Computed values

r2SCAN predicts that the Va$_{P}^{0}$ defect (site 2 of 5) in Al$_6$P$_5$As in No. 156 (36-atom supercell) has a maximum local spin moment of 0.073 μ_B.
PBEsol gives the F$_{O}$ defect (site 2 of 4) in K$_3$Ta$_2$NbO$_9$ in No. 123 (1 of 36 replaced) a substitution energy E$_{sub}$ of -0.7 eV.
LDA gives the O$_{i}^{0}$ defect in InGaZnO$_4$ in No. 74 (28-site supercell, all Δμ = 0 relative to the elemental phases) (remark: doubtful: it includes the strain energy of another functional's geometry) a defect formation energy of 1.1 eV.
PBE+D3 predicts that the ZnSnO$_3$ (100) surface in No. 12 (thickness t = 6.3 Å) has an E$_{vac}$ − E$_{CBM}$ of 5.7 eV.
PBE+D3(BJ) gives InGaS$_2$ in No. 186 a calculated bandgap energy of 1.0 eV.
PBE predicts that a film, in (010) orientation, of FeB$_4$ (approximately 8 Å thick, with P on the outermost B sites) has a calculated bandgap energy of 0.0 eV.
MACE-MPA-0 (machine-learned potential) gives TlAs in No. 216 a volume per atom of 31 Å^3/atom.
PBE gives the N$_{i}^{0}$ defect in TaC in No. 139 (-2% biaxial strain in the (001) plane, 32-atom supercell) a maximum atomic displacement in the host lattice of 0.275 Å.
LDA gives the Al$_2$BN$_3$ (100) surface in No. 36 (thickness t = 13.4 Å) (remark: doubtful: it includes the strain energy of another functional's geometry) a surface formation energy of 2.9 J/m².
r2SCAN predicts that the InGaAlP$_3$ (010) surface in No. 44 (thickness t = 8.0 Å) (remark: doubtful: it includes the strain energy of another functional's geometry) has a surface formation energy of 0.9 J/m².
WC predicts that the face-centered cubic Ag (111) surface (thickness t = 9.6 Å) has a density of electronic states g(E) within roughly 0.2 eV on either side of the Fermi level of 0.310 states/eV per atom.
PBE gives the Va$_{K}^{0}$ defect in KCaCO$_3$F in No. 187 (28-atom supercell) (remark: doubtful: the moment doesn't fit the electron count, so bands are partly filled on this k-mesh) a total spin magnetic moment of the cell of 0.778 μ_B and a maximum local spin moment of 0.064 μ_B.
RPBE predicts that the SnGeO$_4$ (100) surface in No. 113 (thickness t = 4.6 Å) has a VBM depth below vacuum of 8.3 eV.
PBE predicts that Hf$_2$ZrTiO$_8$ in No. 3 has a heat of formation of -3.4 eV/atom.
HSE06@PBE predicts that the MgSnO$_2$ (010) surface in No. 11 (thickness t = 5.3 Å) has an E$_{vac}$ − E$_{CBM}$ of 2.8 eV.
PET-OMat-S (machine-learned potential) predicts that Ga$_4$Al$_2$N$_3$P$_3$ in No. 156 has a heat of formation of -0.4 eV/atom.
HSE06@PBE gives a neutral P-on-As antisite (next to 1 Al and 3 In) in In4Al3P5As2 in Cm (42-atom cell) a calculated width of the largest electronic gap close to E$_F$ of 1.810 eV and a calculated HOMO-LUMO gap of 1.810 eV.
HSE06 gives AgInSeS in I212121 a calculated bandgap energy of 0.7 eV.
PET-OMat-S (machine-learned potential) gives the MgSb$_2$ (010) surface in No. 11 (thickness t = 6.1 Å) a surface formation energy of 0.3 J/m².
PBEsol predicts that NaBaPbReO$_6$ in No. 216 has an average high-frequency dielectric constant of 5.925, an orientationally averaged refractive index in the long-wavelength limit of 2.434 and a birefringence (n$_e$ − n$_o$) of 0.000.
r2SCAN gives the Va$_{La}^{0}$ defect (site 2 of 2) in cubic La$_2$O$_3$ in No. 206 (40-atom supercell) a mean radial displacement of the defect's first coordination shell (positive outward) of 0.490 Å and a maximum atomic displacement in the host lattice of 0.508 Å.
PBEsol predicts that the B$_{N}$ defect (next to 3 Hf and 3 Zr) in Hf$_2$Zr$_2$TiN$_5$ in No. 166 (6.67% B-doped) has a lattice parameter a of 3.176 Å, a c-axis lattice parameter of 38.77 Å, an average distance from the dopant site to its 6 nearest neighbors of 2.282 Å and a volume change per atom of 1.289 %.
PBEsol predicts that the NiHg$_2$CdPb$_2$ (11$\bar{2}$0) surface in No. 166 (thickness t = 9.3 Å) has an average nearest-neighbor distance of 2.687 Å, a film thickness (nucleus to nucleus) of 7.752 Å and a separation of the closest pair of atoms of 2.571 Å.
PBEsol predicts that the PdNiGe$_2$ (100) surface in No. 31 (thickness t = 7.0 Å) has an average nearest-neighbor distance of 2.366 Å, a film thickness (nucleus to nucleus) of 5.250 Å and a separation of the closest pair of atoms of 2.290 Å.
PBE predicts that the WNbO$_4$ (010) surface in No. 65 (thickness t = 3.5 Å) has a density of electronic states g(E) within roughly 0.2 eV on either side of the Fermi level of 0.565 states/eV per atom.
PBEsol+D3(BJ) predicts that Mg$_4$ZnO$_5$ in No. 71 has a m$_e$* of 0.32 m₀.
PBEsol gives the FeCoNi (010) surface in No. 44 (thickness t = 3.5 Å) a surface formation energy of 2.8 J/m².
PBEsol predicts that the N$_{O}$ defect (next to 1 Ta) in Ba$_2$ScTaO$_6$ in No. 123 (1 of 24 replaced) (remark: doubtful: it includes the strain energy of another functional's geometry) has a substitution energy E$_{sub}$ of 5.2 eV.
PBE predicts that the Va$_{C}^{0}$ defect (site 3 of 4) in Si$_5$C$_4$Ge in No. 8 (30-site supercell, all Δμ = 0 relative to the elemental phases) (remark: doubtful) has a defect formation energy of 2.3 eV.
vdW-DF-C09 predicts that AlB2-type YB2 in P6/mmm has a density of electronic states g(E) within roughly 0.4 eV on either side of the Fermi level of 0.344 states/eV per atom.
rVV10 predicts that YCl$_3$ in No. 12 has a harmonic average of the effective mass of holes over crystal directions of 1.387 m₀.
LDA gives Hf$_3$WO$_8$ in No. 65 (remark: doubtful) a density of electronic states g(E) within roughly 0.4 eV on either side of the Fermi level of 0.517 states/eV per atom.